copper dialuminide in I4/mcm, I in an interstitial position, P_HI = P_H2 = 1 bar, solid solution only, compounds not considered / PBEsol on rescaled r²SCAN geometries (remark: not checked against measurements; the small cell strains the interstitial, raising its energy) / common logarithm of the equilibrium I-to-host atom ratio in solid solution at 100 °C: -59.4 / common logarithm of the equilibrium I-to-host atom ratio in solid solution at 400 °C: -35.0 / common logarithm of the equilibrium I-to-host atom ratio in solid solution at 800 °C: -23.6
rhodium in Fm-3m, I in an interstitial position, 1 bar I2 atmosphere, in the absence of compound formation / r²SCAN (remark: not checked against measurements; the small cell strains the interstitial, raising its energy) / common logarithm of the equilibrium I-to-host atom ratio in solid solution at 100 °C: -118.4 / common logarithm of the equilibrium I-to-host atom ratio in solid solution at 400 °C: -67.5 / common logarithm of the equilibrium I-to-host atom ratio in solid solution at 800 °C: -43.9